Calculated properties

Crystal & Symmetry & Functional & Remark & Highest zone-center phonon [cm⁻¹] \\
\hline
CaInSY$_2$ & P4/mmm, no. 123 & HSE & without LO-TO splitting & 426 \\